Simulation summary

Within r2SCAN+U, Cu2Ge3O8 [C2/m] is found to have a density of 5.87 g/cm³ and an energy above competing phases of 61 meV/atom.

Within r²SCAN, hafnium tantalum carbide (HfTa3C2) [P-3m1] is found to have a density of 14.52 g/cm³, an energy above competing phases of 82 meV/atom, a cohesive energy of 8.22 eV/atom and a states at Fermi level of 0.41 per eV per atom.

barium gold antimonide (Ba3Au4Sb4) [Immm] was studied in r2SCAN+rVV10, where its density equals 9.28 g/cm³, its energy above competing phases equals 86 meV/atom, its cohesive energy equals 3.81 eV/atom and its states at Fermi level equals 0.17 per eV per atom.

Within r2SCAN+rVV10, NaClO4·2H2O [P-1] is found to have a density of 2.05 g/cm³, an energy above competing phases of 32 meV/atom and a cohesive energy of 3.29 eV/atom.

Within r²SCAN, NdNiB5O10 [P21/c] is found to have a density of 4.47 g/cm³ and an energy above competing phases of -8 meV/atom.

cobalt gallium germanide (Co2GaGe2) [P-3m1] was studied in r²SCAN, where its density equals 8.23 g/cm³, its energy above competing phases equals 50 meV/atom, its cohesive energy equals 4.08 eV/atom and its states at Fermi level equals 0.30 per eV per atom.

Cs2MnS2 [Ibam] was studied in r²SCAN, where its density equals 3.88 g/cm³, its energy above competing phases equals -41 meV/atom and its cohesive energy equals 3.44 eV/atom.

Within r²SCAN, intermetallic TaNbW2 [Immm] is found to have a density of 15.91 g/cm³, an energy above competing phases of 39 meV/atom, a cohesive energy of 7.62 eV/atom and a states at Fermi level of 0.74 per eV per atom.

Within r²SCAN, Ba2SrTeO6 [C2/m] is found to have a density of 6.12 g/cm³, an energy above competing phases of -45 meV/atom and a cohesive energy of 5.08 eV/atom.

indium aluminum nitride (InAlN2) [Pna2_1] was studied in r²SCAN, where its density equals 5.55 g/cm³, its energy above competing phases equals 14 meV/atom and its cohesive energy equals 4.74 eV/atom.

When CsSmZnTe3 (Cmcm) is measured, the density is 5.575 g/cm³ (orthorhombic, 153 K, calculated from X-ray cell). cesium samarium zinc telluride (CsSmZnTe3) [Cmcm] was studied in HSE06, where its density equals 5.30 g/cm³ and its energy above competing phases equals -15 meV/atom.

Within r2SCAN+rVV10, tantalum niobium telluride (TaNb3Te8) [P-6m2] is found to have a density of 7.44 g/cm³, an energy above competing phases of 11 meV/atom, a cohesive energy of 4.57 eV/atom and a states at Fermi level of 0.44 per eV per atom.

scandium platinum germanide (Sc2PtGe) [P2_1/m] was studied in r²SCAN, where its density equals 7.78 g/cm³, its energy above competing phases equals -25 meV/atom, its cohesive energy equals 5.55 eV/atom and its states at Fermi level equals 0.12 per eV per atom.

Within revTPSS, BaMg8Al4 [I4/mmm] is found to have a density of 2.52 g/cm³ and a states at Fermi level of 0.40 per eV per atom.

yttrium molybdenum oxide (YMoO3) [Pnma] was studied in r2SCAN+rVV10, where its density equals 6.43 g/cm³, its energy above competing phases equals 143 meV/atom and its cohesive energy equals 6.64 eV/atom.

magnesium nickel iron oxide (Mg24Ni7FeO32) [Pm-3m] was studied in r2SCAN+U, where its density equals 4.37 g/cm³ and its energy above competing phases equals 4 meV/atom.

Within r²SCAN, intermetallic Rh2CrIn [Fm-3m] is found to have a density of 10.18 g/cm³, an energy above competing phases of 17 meV/atom, a cohesive energy of 4.51 eV/atom and a states at Fermi level of 1.08 per eV per atom.

barium zirconium oxide (Ba4Zr3O10) [I4/mmm] was studied in r²SCAN, where its density equals 6.10 g/cm³, its energy above competing phases equals 0 meV/atom and its cohesive energy equals 6.66 eV/atom.

silver zirconium telluride (Ag8ZrTe6) [R-3] was studied in r2SCAN+rVV10, where its density equals 7.77 g/cm³, its energy above competing phases equals 21 meV/atom and its cohesive energy equals 3.35 eV/atom.

Within r²SCAN, lanthanum aluminum oxide (La4Al2O) [I4/mmm] is found to have a density of 5.13 g/cm³, an energy above competing phases of 128 meV/atom, a cohesive energy of 4.73 eV/atom and a states at Fermi level of 0.61 per eV per atom.

Within r2SCAN+D4, As2Te2Se [C2/m] is found to have a density of 5.73 g/cm³ and an energy above competing phases of -4 meV/atom.

Within revTPSS, Ni7PtSi8 [P-1] is found to have a density of 7.11 g/cm³ and a states at Fermi level of 0.27 per eV per atom.

chalcopyrite AgAlTe2 was studied in r2SCAN+rVV10, where its density equals 5.36 g/cm³, its energy above competing phases equals -32 meV/atom and its cohesive energy equals 3.38 eV/atom.

Mo2AlGe3 [P3212] was studied in r²SCAN, where its density equals 8.09 g/cm³, its energy above competing phases equals 13 meV/atom, its cohesive energy equals 4.61 eV/atom and its states at Fermi level equals 0.32 per eV per atom.